DFT results

## TiPtSe2Te2 (Cm)
r2SCAN+rVV10 results
average distance from the Ti site to its 8 nearest neighbors: 2.786 Å

## WTiTe4 (#8)
r2SCAN+rVV10 results
average distance from the Ti site to its 8 nearest neighbors: 2.840 Å

## Ta4TiFe (#12)
r²SCAN results
average distance from the Ti site to its 8 nearest neighbors: 2.801 Å

## TiW5 (#12)
r²SCAN results
average distance from the Ti site to its 8 nearest neighbors: 2.756 Å

## TiPt2Se5Te (#8)
r2SCAN+rVV10 results
average distance from the Ti site to its 8 nearest neighbors: 2.783 Å

## TiSCl (#12)
rev-vdW-DF2 results
average distance from the Ti site to its 8 nearest neighbors: 2.604 Å